Simulation summary

compound  symmetry  system  functional  remark  result
Si(110) slab with H atoms on the remaining surface sites  -  band of the symmetric C-H stretch of CH3 bonded to Si (one mode per cell) at the reacting site after the step SiH3CH3(g) → SiH2CH3* + H* (at two bonded surface atoms (bare Si and bare Si)), 1.3 nm² cell  PBEsol  not checked against measurements; the product may have lower forms  infrared band strength per cell for out-of-plane polarisation 1.0 km/mol
S at a subsurface interstitial site of Si-terminated TaSi$_{2}$(10-12)  -  1.0 S atoms/nm², most stable site 2.15 to 4.3 Å deep  rev-vdW-DF2  a host atom moved far off its site; metastable, as a structure with a displaced host atom lies over 1 eV lower  max. host atom displacement 1.22 angstrom; E$_{strain}$(host) 4.62 eV
otherwise clean InN(10-10)  -  reaction OH* + H* → O* + H2(g) (elimination from an adsorbed fragment; the group's H leaves with the other site's H) at two bonded surface atoms (In-OH and N-H), 1.61 nm² cell  r2SCAN+rVV10  the path's product lies well above the lowest; the surface rearranged as it relaxed  zero-point energy correction to the reaction energy to the separated products -0.33 eV
zircon-type ZrSiO$_{4}$  -  vacancy–F defect pair (V$_\text{Zr}$–F$_\text{O}$), charge 0, spin 1/2, about C1 symmetry, nucleus: O with 1 Si at 1.61 Å and 2 Zr at 2.15 to 2.28 Å, 2.72 Å from the atom with the most spin  r2SCAN on HSE06 geometries  this charge is never the stable one; the sign means little, as η is near 1  ¹⁷O quadrupolar coupling constant C$_{Q}$ -2.38 MHz
zinc-blende AlAs  F-43m  vanadium (V, which isn't a vacancy) on Al's site, net spin 2 μB at charge 0 and 3 μB at charge -1  r2SCAN  -  ΔQ (0/-1) 2.18 amu^½ Å; maximum atomic displacement between charge states 0 and -1 0.17 angstrom
aminated monoclinic HfO2(001), with 3.8 bridging NH2 and 3.8 bridging OH per nm²  -  reaction N-H* + SiH3(NiPr2) → N-SiH3* + HNiPr2 (first ligand exchange), 1.06 nm² cell  HSE06-D3(BJ)//r2SCAN+rVV10  not checked against measurements  energy change on reactant adsorption (adsorbed minus separated) -0.90 eV; E$_{rxn}$ (non-interacting reactants to non-interacting products) 0.52 eV; overall reaction energy at the most favourable site found (isolated reactants → isolated products) -0.36 eV; reaction energy ΔE from non-interacting reactants to adsorbed products, desorption not included -0.54 eV; gaseous product desorption energy 1.06 eV
gas-phase conversion of Si(CH$_{3}$)$_{4}$ to Si(CH$_{3}$)$_{3}$(OCH$_{3}$) via protonolysis by CH$_{3}$OH with release of CH$_{4}$  -  -  ωB97X-D3(BJ)  -  Si–O internuclear separation for the new bond in the first-listed product 1.66 angstrom; BO_Mayer(Si–O) of the new bond in product 1 1.12; Hirshfeld partial charge on the Si atom of the first product 0.43 e; length of the newly formed H–C bond in the second product 1.10 angstrom; second-product Mayer bond order for the newly created H–C bond 1.00
(2×1)-O on Mo(110), 0.5 ML, threefold hollow adsorption  -  band of the antisymmetric C-H stretch of CH3 bonded to Si (6 modes per cell) at the reacting site after the step SiMe3(NMe2) → SiMe3* + NMe2*, 1.1 nm² cell  r2SCAN+rVV10  such values missed their lab check in r2SCAN+rVV10; the product may have lower forms  minimum harmonic wavenumber among the band's modes 3069 cm⁻¹; max. harmonic freq. in the band 3131 cm⁻¹
cubic diamond (carbon)  -  H–N defect pair (H$_\text{i}$–N$_\text{C}$), net spin 1 μB at charge +1 and 0 μB at charge 0  DD-r2SCAN  -  ε(0/+) − E$_{v}$ 0.99 eV; E$_{c}$ − ε(0/+) 4.60 eV
reaction SiI* + H* → HI* + Si* on Si-terminated NiSi2(111) precovered with 15.6 Si per nm²  -  1.15 nm² cell  r2SCAN+rVV10//rev-vdW-DF2  the same calculation in rev-vdW-DF2 missed its lab check on clean surfaces' barriers; the surface itself rearranges; no saddle, and the path may rise further  proposed-path barrier height with the reactants adsorbed far apart as the zero of energy 1.77 eV
zinc-blende GaP  F-43m  Si on Ga's site next to a vacancy of Ga, charge 0, spin 1, about Cs symmetry, nucleus: Ga with 4 P at 2.35 to 2.38 Å, 2.35 Å from the atom with the most spin, mean of 2 alike  HSE06  the isotropic part lacks core polarization  A$_{iso}$(⁶⁹Ga) -24.2 MHz; dipolar hyperfine coupling T(⁶⁹Ga) (A∥ = A$_{iso}$ + 2T) 1.79 MHz
amorphous Ga-Zn oxide (Ga:Zn = 2:1)  -  H atom (neighbours Zn at 1.75 Å (which has 4 O); nearest O at 2.53 and 2.64 Å; H at 0.922 Å) at an O vacancy holding two H (charge +1; as H2; the missing O was bonded to 2 Ga and 2 Zn; nearest metals Ga at 2.2 Å, Ga at 2.3 Å, Zn at 2.3 Å, Zn at 2.4 Å and Zn at 3.4 Å)  HSE06 on r2SCAN geometries  not checked against measurements; a learned potential made the glass; this form is never the stable one in HSE06  isotropic ¹H HFCC 180 MHz; smallest-magnitude principal value of the ¹H hyperfine tensor 169 MHz; principal value of A(¹H) with the second-largest magnitude 171 MHz; largest-magnitude principal value of the ¹H hyperfine tensor 201 MHz